Calculated properties

crystal & space group & case & functional & remark & result \\
\hline
magnesium monoxide & Fm3̄m & Zr dopant on a Mg site & HSE06 hybrid DFT & - & transition level ε(+/2+) measured from the VBM 4.89 eV; transition level ε(+/2+) measured down from the CBM 1.65 eV; transition level ε(0/+) measured from the VBM 5.86 eV; transition level ε(0/+) measured down from the CBM 0.68 eV \\
GaPSeS₃ & P1 & Se-on-S antisite, Wyckoff position 1a (0.15, 0.09, 0.74) & r2SCAN with HSE06 band edges & further charges may be stable & transition level ε(0/+) measured from the VBM 0.13 eV; transition level ε(0/+) measured down from the CBM 3.00 eV \\
HgGa₄P₄Se & R3m & H interstitial & r2SCAN with HSE06 band edges & - & transition level ε(-/+) measured from the VBM 1.20 eV; transition level ε(-/+) measured down from the CBM 0.44 eV \\
YPSe3S & P-1 & S vacancy & r2SCAN+rVV10 with HSE06 band edges & further charges may be stable & transition level ε(0/+) measured from the VBM 0.78 eV; transition level ε(0/+) measured down from the CBM 1.37 eV \\